DFT results

* BiAlSe2F4 [P21]: r2SCAN+rVV10 formation energy per atom -2.35 eV/atom
* Ag2OF [Pbam]: DFT-r2SCAN volume per atom 14.0 Å³/atom
* Bi4Te5 [R3m]: HSE06+D3 magnetic moment 0.00 Bohr magnetons per atom
* Ca4MgPtSi2 [I4/mcm]: DFT-r2SCAN volume per atom 23.4 Å³/atom
* α-quartz silica: DFT-r2SCAN formation energy per atom -3.02 eV/atom [measured: formation enthalpy = -911 kJ/mol (α-quartz, 298 K)]
* Cr5C2Se [P-1]: DFT-r2SCAN theoretical density 6.11 g/cc, energy relative to competing phases 164 meV atom⁻¹, cohesion energy 4.42 eV/atom, N(EF) 0.49 per eV per atom
* cubic yttrium oxide: r2SCANh calculated E_gap 5.48 eV [measured: band gap = 5.6 eV (approximate)]
* Mn4Co4Ni [P-3m1], (01-11) surface: DFT-r2SCAN surface energy 1.85 J m-2
* HfPt4Al [P4/mmm]: the RPA on the rivals' mixture (on r2SCAN's orbitals) RPA energy with respect to decomposition products 45 meV atom⁻¹
* Mo2Se5 [P1]: r2SCAN+rVV10 volume per atom 23.9 Å³/atom
* BeGa2GeN4 [C2221]: DFT-r2SCAN theoretical density 5.39 g/cc, energy relative to competing phases 65 meV atom⁻¹, cohesion energy 4.71 eV/atom
* Cu2CoSbO5 [C2/m]: r2SCAN+U+rVV10 theoretical density 6.13 g/cc
* Ta3V [Pmm2]: DFT-r2SCAN (remark: the magnetic order is undecided) magnetic moment 0.01 Bohr magnetons per atom
* ZrNb3C4 [R-3m]: DFT-r2SCAN formation energy per atom -0.74 eV/atom
* chalcopyrite zinc tin phosphide: DFT-r2SCAN G 44 GPa, Young's modulus (Y) 109 GPa
* InMo3N5 [P63/mmc]: DFT-r2SCAN magnetic moment 0.00 Bohr magnetons per atom